Computed values

Crystal; Symmetry; System; Functional; Remark; Result
orthorhombic AuInS; Cmme; -; DFT-LDA; doubtful; density of states within about 0.4 eV of the Fermi level 0.287 states/eV per atom
monoclinic SnGe2Si3N8; C2/m; uniaxially strained by +3.6% along [100]; DFT (PBEsol); without LO-TO splitting; highest zone-center phonon frequency 828 cm-1
monoclinic Ge2ZrTiO8; P2; +1.5% (001) biaxial strain; r2SCAN meta-GGA; -; "energy relative to the unstrained cell 4.395 meV/atom; mean in-plane stress, positive in tension 4.159 GPa"
tetragonal TiHf3O8; P-4m2; -; r2SCAN meta-GGA; -; formation energy -3.69 eV/atom
CdSnSe2; P3m1; on the lattice of CdZnSe2; DFT (PBEsol); -; "density of states within about 0.2 eV of the Fermi level 0.211 states/eV per atom; mean Fermi velocity 5.186 10⁵ m/s"
YSc3Al3N7; R3m; -; PET-OMAD-S (machine-learned potential); -; "shear modulus (Hill average) 147.4 GPa; Young's modulus (Hill average) 358.2 GPa; elastic constant C11 424.8 GPa; elastic constant C12 120.0 GPa; elastic constant C13 78.52 GPa; elastic constant C33 479.4 GPa"
NbW2; Fmmm; +2.4% biaxial strain in the (001) plane; DFT (PBE); -; computed band gap 0.00 eV
trigonal Ga3InSeS3; P3m1; -; r2SCAN+D3(BJ); doubtful: it includes the strain energy of another functional's geometry; formation energy -0.74 eV/atom